Relaxed structures from a DFT study of the gas-phase protolysis Al(N(CH3)2)3 + HBr → Al(N(CH3)2)2Br + HN(CH3)2

They can include metastable forms and fragments. Learned potentials proposed many of the starting structures.

The products' complex (1 Al, 1 Br, 6 C, 19 H and 3 N atoms, singlet), relaxed in ωB97X-D3(BJ):
30
pbc="F F F"
Al -0.213 0.777 0.199
C -0.551 0.985 -2.624
H -0.74 0.228 -3.413
H 0.539 1.119 -2.546
H -0.977 1.943 -2.986
N -1.107 0.583 -1.349
C -2.548 0.476 -1.395
H -2.963 0.215 -0.406
H -3.036 1.425 -1.698
H -2.885 -0.304 -2.11
C 2.202 -0.356 -0.773
H 1.454 -0.844 -1.42
H 2.763 -1.157 -0.245
H 2.929 0.153 -1.439
N 1.567 0.563 0.146
C 2.522 1.244 0.992
H 3.262 1.819 0.4
H 2.012 1.952 1.662
H 3.099 0.535 1.624
C -0.89 -2.028 0.561
H -1.479 -1.921 -0.358
H -1.275 -2.863 1.169
H 0.151 -2.238 0.282
N -0.924 -0.76 1.317
C -0.169 -0.861 2.585
H -0.256 0.088 3.13
H 0.888 -1.033 2.343
H -0.548 -1.688 3.206
Br -0.935 2.48 1.602
H -1.89 -0.533 1.543
